Simulation summary

Crystal	Case	Functional	Remark	Result
InGaZnO4 in the amorphous state	In atom (bonded to 4 O; to 5 O without the defect; 3.09 Å from the defect) at an O vacancy holding one H (charge -1; as H on metal; the missing O was bonded to 1 In, 1 Ga and 2 Zn; nearest metals Ga at 1.7 Å, Zn at 2.0 Å, Zn at 2.4 Å, In at 3.1 Å and Ga at 3.2 Å)	HSE06 on r2SCAN geometries	such values missed their lab check, which had only other elements; a learned potential made the glass; it may ionize in a larger cell; metals trap two of the electrons, and in HSE06 such forms are almost never as stable as charge +1	quadrupole coupling C_Q of ¹¹⁵In -215 MHz
non-crystalline In–Ga–Zn oxide with [In]:[Ga]:[Zn] = 2:1:1	In atom (bonded to 5 O; 2.23 Å from the defect) at an O vacancy (charge +2; the missing O was bonded to 3 In and 1 Zn; nearest metals Zn at 2.1 Å, In at 2.2 Å, In at 2.8 Å, In at 2.9 Å and Ga at 3.1 Å)	HSE06 on r2SCAN geometries	such values missed their lab check, which had only other elements; a learned potential made the glass; includes a lasting rearrangement of the glass	quadrupole coupling C_Q of ¹¹⁵In 244 MHz
non-crystalline In–Ga–Zn oxide with [In]:[Ga]:[Zn] = 4:1:1	In atom (bonded to 5 O and 1 H; to 6 O without the defect; 2.29 Å from the defect) at an O vacancy holding two H (charge +2; as one H on metal and a hydroxyl; the missing O was bonded to 2 In, 1 Ga and 1 Zn; nearest metals In at 1.6 Å, Ga at 2.4 Å, In at 2.5 Å, Zn at 2.8 Å and In at 3.7 Å)	DFT (r2SCAN)	such values missed their lab check, which had only other elements; a learned potential made the glass	quadrupole coupling C_Q of ¹¹⁵In 203 MHz; field-gradient asymmetry η 0.32
non-crystalline In–Ga–Zn oxide with [In]:[Ga]:[Zn] = 10:1:1	In atom (bonded to 7 O; 3.99 Å from the defect) at interstitial H (charge +1; as a hydroxyl; nearest metals Zn at 2.2 Å, In at 2.6 Å, In at 2.7 Å, In at 2.8 Å and In at 2.9 Å)	HSE06 on r2SCAN geometries	such values missed their lab check, which had only other elements; a learned potential made the glass	quadrupole coupling C_Q of ¹¹⁵In -121 MHz